TlCuSe in P63/mmc by PBEsol => mean atomic volume 23 Å^3/atom